compound  case  functional  remark  Hf 4f7/2 XPS peak position on a binding-energy scale zeroed at the adsorbate-free surface's vacuum level and calibrated with one measured line [eV]
HfO2(-111) (monoclinic, clean surface)  surface Hf atom (bonded to 6 O, and to O of the adsorbate; 1.3 Å below the adsorbate-free surface's top heavy atom) beside intact adsorbed H2O, coverage 0.76 × 10¹⁴ cm⁻²  PBEsol ΔSCF on r2SCAN+rVV10 geometries  its lab check passed, but had no case like this; its calibration, in a metal, may not carry over; at best metastable, as a reacted form is lower; less sure for a transition metal in a compound  21.32
amorphous SiO2 bearing 4.1 fluorine atoms per square nanometer  Hf atom (in C4H12HfO4; bonded to 4 O, and to O of the surface) of reacted Hf(OMe)4 (split into C3H9HfO3 (on O) and CH3O (on Si)), coverage 0.69 × 10¹⁴ cm⁻²  PBEsol ΔSCF on r2SCAN+rVV10 geometries  its lab check passed, but had no case like this; one small patch, and a learned potential made the glass; the surface is metastable, as it has a lower form; its calibration, in a metal, may not carry over; other products may be lower; less sure for a transition metal in a compound  21.64